Calculated properties

AM05 gives CaZn2Ga in R-3m (on the lattice of CaCu2Ga) a DOS near E_F (about ±0.2 eV) of 0.447 states/eV per atom and a ⟨v_F⟩ of 6.728 10⁵ m/s. HSE06 hybrid DFT gives ordered Sb2Se0.5Te2.5 in Imm2 a DOS near E_F (about ±0.2 eV) of 0.549 states/eV per atom.